DFT results

[DFT-PBEsol] SiO2(101) (α-cristobalite, 4.9 single silanols/nm²), band of the O-C stretch of CH3 bonded to O (the 3rd highest in wavenumber of 3 such; one mode per cell) at the reacting site before the step O-Hf(OMe)3* → O-HfH(OMe)2* + H2C=O (earlier: Hf(OMe)4 monomer binds at O-H and loses OMe as MeOH), 1.6 nm² cell (remark: not checked against measurements; rough, from few k-points): per-cell infrared absorption intensity summed over x and y in the surface plane = 230 km/mol